Calculated properties

Calculations on H2 dissociation (H2* → 2 H*) on Mo(110) with 7.1 preadsorbed CO per nm² (1.12 nm² cell) with optB88-vdW//rev-vdW-DF2 (remark: the same calculation in rev-vdW-DF2 missed its lab check on clean surfaces' barriers) yield an activation energy from the adsorbed reactant of 0.16 eV, an ETS − E(separately adsorbed products) of 0.95 eV, a TS energy vs. gas-phase reactant of -0.14 eV and an ETS(covered) − ETS(clean), both relative to the gas phase of 0.13 eV.
Calculations on bond scission in adsorbed HN(CH3)2 yielding N(CH3)2* + H* on the Si/Ti-terminated (131) plane of the C54 polymorph of TiSi2 (Miller indices for a < b < c) with optB88-vdW//rev-vdW-DF2 (remark: the same calculation in rev-vdW-DF2 missed its lab check) yield an activation energy from the adsorbed reactant of 0.93 eV and a TS energy vs. gas-phase reactant of -0.81 eV.
With RPBE//rev-vdW-DF2, we obtain for F loss from adsorbed Mo(NH3)F5 to give Mo(NH3)F4* and F* on β-Mo2N(001) with Mo/N termination an activation energy from the adsorbed reactant of 0.02 eV.
With RPBE//rev-vdW-DF2, we obtain for the bond-breaking step RuOF* → RuO* + F* on iodine-precovered ruthenium (0001), 5.9 I nm⁻² (1.02 nm² cell) (remark: the barrier may be too low, as DFT didn't follow the whole path) an activation energy from the adsorbed reactant of 0.94 eV, an ETS − E(separately adsorbed products) of 1.19 eV and an ETS(covered) − ETS(clean), both relative to the gas phase of 1.20 eV.
Calculations on C2H5* → C2H4* + H* on N/Ti-terminated TiN(100) with r²SCAN+rVV10//rev-vdW-DF2 (remark: the same calculation in rev-vdW-DF2 missed its lab check) yield an activation energy from the adsorbed reactant of 1.35 eV.
Calculations on loss of one Br atom from adsorbed SiH2Br2 to the surface, forming SiH2Br* and Br*, on Si-terminated MoSi2(112) in the tetragonal phase with rev-vdW-DF2 (remark: this method missed its lab check) yield an activation energy from the adsorbed reactant of 0.23 eV and a TS energy vs. gas-phase reactant of -0.24 eV.
Calculations on the reaction Rh(acac)3* → Rh(acac)2* + acac* on Rh(111) precovered with 3.8 NH per nm² (1.57 nm² cell, acac: acetylacetonate) with RPBE//rev-vdW-DF2 (remark: only an estimate, as no saddle converged; the reactant is unbound in this method, so this means little) yield an activation energy from the adsorbed reactant of 0.96 eV.
Calculations on the surface reaction CHNH_ads → CH_ads + NH_ads at the Co/Si-terminated (110) surface of CoSi2 with rev-vdW-DF2 (remark: this method missed its lab check) yield an activation energy from the adsorbed reactant of 0.96 eV.
Calculations on the surface reaction CH3C(O)CHC(CH2)O_ads → CH3C(CH)O_ads + CH2CO_ads over Cu(111) with rev-vdW-DF2 (remark: this method missed its lab check) yield an activation energy from the adsorbed reactant of 1.32 eV.
Calculations on the reaction AlCpI* → AlI* + (Cp)* on Al/Ir-terminated IrAl(110) with optB88-vdW//rev-vdW-DF2 (remark: the same calculation in rev-vdW-DF2 missed its lab check; DFT didn't follow the whole path) yield an activation energy from the adsorbed reactant of 0.81 eV.
With rev-vdW-DF2, we obtain for AlH(CH3)2F* → AlH(CH3)F* + CH3* on Al-terminated Al3Ti(110) (remark: this method missed its lab check) an activation energy from the adsorbed reactant of 0.22 eV.
Calculations on the reaction SiCl4* → SiCl3* + Cl* on Si-terminated NiSi2(111) with r²SCAN+rVV10//rev-vdW-DF2 (remark: the same calculation in rev-vdW-DF2 missed its lab check) yield an activation energy from the adsorbed reactant of 0.79 eV and a TS energy vs. gas-phase reactant of 0.37 eV.